* non-crystalline Ga-Zn oxide of metal composition Ga:Zn = 5:1, Ga atom (bonded to 5 O at 1.85 to 1.99 Å), quenched, defect-free, sample ID 7: r²SCAN (remark: such values missed their lab check; a learned potential made the glass) quadrupole interaction constant C_Q of the ⁷¹Ga nucleus 10.1 MHz, η (EFG) 0.75
* non-crystalline In-Ga oxide of metal composition In:Ga = 1:5, Ga atom (with a share of the trapped electrons; neighbours O at 1.90, 1.90 and 1.94 Å; nearest metal Ga at 2.65 Å; 1.55 Å from the defect) at an O vacancy (charge 0; the missing O was bonded to 3 Ga; nearest metals Ga at 1.5 Å, Ga at 1.6 Å, Ga at 2.1 Å, Ga at 3.3 Å and Ga at 3.4 Å): r²SCAN (remark: such values missed their lab check; a learned potential made the glass; the sign means little, as η is near 1) quadrupole interaction constant C_Q of the ⁷¹Ga nucleus -17.4 MHz, η (EFG) 0.96
* amorphous Ga-Zn oxide (Ga:Zn = 1:1), Ga atom (neighbours O at 1.83, 1.88 and 1.90 Å; H at 1.56 Å; nearest metal Zn at 3.03 Å; 1.56 Å from the defect) at interstitial H (charge -1; as H on metal; nearest metals Ga at 1.6 Å, Zn at 2.1 Å, Ga at 2.9 Å, Zn at 3.0 Å and Zn at 3.3 Å): HSE06 on r²SCAN geometries (remark: such values missed their lab check; a learned potential made the glass; usually not the lowest form at this charge) quadrupole interaction constant C_Q of the ⁷¹Ga nucleus -21.2 MHz, η (EFG) 0.40
* non-crystalline Ga-Zn oxide of metal composition Ga:Zn = 2:1, Ga atom (bonded to 4 O; 3.48 Å from the defect) at an O vacancy holding one H (charge +1; as H on metal; the missing O was bonded to 2 Ga and 1 Zn; nearest metals Ga at 1.7 Å, Zn at 3.0 Å, Ga at 3.0 Å, Ga at 3.2 Å and Ga at 3.5 Å): LAK on r²SCAN geometries (remark: such values missed their lab check; a learned potential made the glass; includes a lasting rearrangement of the glass) quadrupole interaction constant C_Q of the ⁷¹Ga nucleus 17.3 MHz
* amorphous Ga$_{2}$O$_{3}$, Ga atom (bonded to 6 O at 1.94 to 2.19 Å), quenched, defect-free, sample ID 6: r²SCAN (remark: such values missed their lab check; a learned potential made the glass) quadrupole interaction constant C_Q of the ⁷¹Ga nucleus 15.7 MHz, η (EFG) 0.19
* non-crystalline In-Ga oxide of metal composition In:Ga = 1:2, Ga atom (bonded to 4 O; 3.70 Å from the defect) at an O vacancy (charge +2; the missing O was bonded to 2 In and 1 Ga; nearest metals Ga at 2.1 Å, In at 2.2 Å, In at 2.4 Å, Ga at 2.9 Å and Ga at 3.4 Å): r²SCAN (remark: such values missed their lab check; a learned potential made the glass; the sign means little, as η is near 1) quadrupole interaction constant C_Q of the ⁷¹Ga nucleus -15.4 MHz, η (EFG) 0.90
* a-InGaZnO (In:Ga:Zn = 1:4:1), Ga atom (bonded to 4 O; 2.68 Å from the defect) at an O vacancy (charge +2; the missing O was bonded to 2 In and 1 Ga; nearest metals In at 2.3 Å, Ga at 2.7 Å, In at 2.8 Å, Ga at 3.1 Å and Ga at 3.3 Å): r²SCAN (remark: such values missed their lab check; a learned potential made the glass) quadrupole interaction constant C_Q of the ⁷¹Ga nucleus 28.1 MHz, η (EFG) 0.74